DFT results

Measurements on PtSe2 (P-3m1) find a = 3.732, c = 5.072 Å (CdI2 type) and a density of 9.53 g/cm³. rVV10 gives sudovikovite (PtSe2) a lattice constant a of 3.834 Å, a unit cell dimension c of 5.163 Å, a density of 8.917 g/cm3, a mean nearest-neighbor separation of 2.578 Å and a mean spacing of neighbouring layers of 5.163 Å.